## Bi$_{6}$MoO$_{12}$ (R$\bar{3}$, #148)
r2SCAN results
volume: 15.4 Å³/atom

## (100)-oriented TiV$_{2}$Tc$_{2}$ surface (I4/mmm, #139)
r2SCAN results
surface energy: 3.24 J/m2